Calculated properties

Compound, Space group, System, Method, Remark, Result
InTaO₄, I4₁md, "neutral O vacancy (next to 1 In and 2 Ta), 24-atom cell", r2SCAN meta-GGA, -, calculated maximum gap around the Fermi energy 1.712 eV; calculated energy gap between occupied and unoccupied states 1.712 eV
Ba₂WAlO₆, I4/mmm, "neutral O vacancy, 30-atom cell", r2SCAN meta-GGA, -, average outward displacement of the defect's nearest neighbors 0.052 Å; largest displacement magnitude among host-lattice atoms 0.110 Å
Sn₃Ge₃S₂Te₄, Cm, -, GGA-PBEsol, -, calculated energy gap between occupied and unoccupied states 0.000 eV
Ga4Al3P3As4, R3m, -, AK13, -, calculated maximum gap around the Fermi energy 2.019 eV; calculated energy gap between occupied and unoccupied states 2.019 eV
Mg₁₅Bi, P6̄m2, "neutral interstitial N, 32-atom cell, Bi-rich", PET-OMat-S (machine-learned potential), -, E_f -1.50 eV
(100) SrAgIn₂Sn surface, I4mm, 9.2 Å film, GGA-PBEsol, -, work function 3.79 eV
Ag₂HgGeSe₃Te, Cm, -, r2SCAN meta-GGA, -, V/N 27.9 Å3/atom
BaSrPt₂Pb₆, Amm2, -, SCAN, -, "near-Fermi-level density of states (DOS, window half-width ≈ 0.4 eV) 0.379 states/eV per atom"
VSnO₂, R3̄m, -, r2SCAN meta-GGA, -, "near-Fermi-level density of states (DOS, window half-width ≈ 0.4 eV) 0.423 states/eV per atom; spin polarisation in the vicinity of the Fermi level 72.45 %; maximum atom-resolved spin moment 1.657 μ_B"
CdRh₂O₄, Fd3̄m, "neutral Rh antisite on the Cd site, 28-atom cell", GGA-PBEsol, -, calculated energy gap between occupied and unoccupied states 0.192 eV
Sc₃AgAl₃Ge₂, P6̄2m, -, DFT-LDA, -, "near-Fermi-level density of states (DOS, window half-width ≈ 0.2 eV) 0.556 states/eV per atom"
AuAl, Pnma, "Al-site Zn, 25% Zn", r2SCAN meta-GGA, -, lattice parameter a 6.114 Å; b-axis length 3.505 Å; c lattice constant 6.375 Å; average distance from the impurity site to the 8 nearest atoms 2.723 Å; change in average atomic volume -0.973 %
BaAu₂SnS₄, I222, "S-site O, 1 in 16", DD-r2SCANH, -, calculated maximum gap around the Fermi energy 2.214 eV; calculated energy gap between occupied and unoccupied states 2.214 eV
CaCu₃AuAl₈, C2/m, -, DFT-LDA, doubtful: it includes the strain energy of another functional's geometry, energy relative to the composition-weighted average of CaCu₄Al₈ and CaAu₄Al₈ in their I4/mmm forms -5.219 meV per atom
Sr₃ScTa₂O₉, P3̄m1, "Sr-site K (site 2 of 2), 1 in 6", N12, doubtful: it includes the strain energy of another functional's geometry, substitution energy 0.56 eV
(112̄0) IrRh₂Pt surface, R3̄m, 5.4 Å film, HSE06 hybrid DFT, -, "near-Fermi-level density of states (DOS, window half-width ≈ 0.2 eV) 1.117 states/eV per atom"
(112̄0) Hf₄C₃ surface, R3̄m, 8.2 Å film, MS-B86bl, doubtful: it includes the strain energy of another functional's geometry, specific surface energy 2.98 J/m²
Cd₄Hg₂Se₅Te, P3m1, "Hg-site Ga (site 2 of 2), 1 in 6", r2SCAN meta-GGA, -, lattice parameter a 4.407 Å; c lattice constant 21.41 Å; average distance from the impurity site to the 4 nearest atoms 2.462 Å; change in average atomic volume -0.431 %
chalcopyrite MgGeAs₂, -, "Ge-site vanadium, 1 in 8", mTASK, -, net μ_spin per cell 1 μ_B; maximum atom-resolved spin moment 1.712 μ_B
(0001) Sr₃IrN₃ surface, P6₃/m, 5.2 Å film, r2SCAN meta-GGA, -, specific surface energy 0.70 J/m²
Zr₈ZnN₄, P1̄, -, r2SCAN+SOC, -, "near-Fermi-level density of states (DOS, window half-width ≈ 0.4 eV) 0.540 states/eV per atom"
Hf₄ZrTiN₆, P3, "neutral Ti antisite on the Hf site (site 1 of 2), 36-atom cell", HSE06 hybrid DFT, -, "near-Fermi-level density of states (DOS, window half-width ≈ 0.4 eV) 0.232 states/eV per atom"
LaZr₂Ir₂, I4/mmm, "neutral Ir interstitial, 25-atom cell", r2SCAN+SOC, -, "near-Fermi-level density of states (DOS, window half-width ≈ 0.4 eV) 0.658 states/eV per atom"
(100) CuZn₂Al surface, Pmmn, 4.3 Å film, MACE-MPA-0 (machine-learned potential), -, specific surface energy 0.64 J/m²